First-principles data

Formula	System	Method	Remark	Projectile force F_proj [eV/Å]	Internuclear distance between the projectile and the closest Si atom [Å]	Kinetic energy E_kin of the bombarding particle [eV]
clean Si(100) surface with the p(2×2) buckled-dimer reconstruction	one impact of a neutral 50 eV Ar atom, incident at 30° from the normal, on a line that passes 0.40 Å from Si 0.7 Å below the top and 1.33 Å from Si 1.4 Å below the top, slab at 0 K, at the moment of the greatest force on the projectile	r2SCAN molecular dynamics	one trajectory, not a mean	81.7	1.35	22.46